gas-phase reaction e + MoF → Mo⁺ + F + 2e / r2SCAN-D4//ωB97X-D3(BJ) (remark: not checked against measurements) / Eth (thermochemical, 0 K) 12.30 eV
aqueous cleavage of the Si-O bond of Si(OSi(OH)3)F2-OSi(OH)3 (a cluster model of SiO2) by water, 3 further explicit waters, in pure water, associative path / PBE0-D3(BJ)/SMD//B3LYP-D4 (remark: this method missed its lab check) / free energy of the pre-reaction complex with respect to the isolated reactants at 25 °C -8.6 kJ mol⁻¹ / G(TS1) − G(separated reactants) for Si–O formation at 25 °C 20.4 kJ mol⁻¹ / free energy of intermediate 1 (adduct) at 25 °C with respect to the separated reactants 20.8 kJ mol⁻¹ / free energy of intermediate 2 (an adduct) with respect to the isolated reactants at 25 °C 27.0 kJ mol⁻¹ / ΔG‡ for Si-O cleavage with H transfer via TS3 measured from the separated reactants at 25 °C 35.3 kJ mol⁻¹ / Gibbs energy ΔG of the post-reactive complex relative to the reactants at infinite separation (25 °C) 3.2 kJ mol⁻¹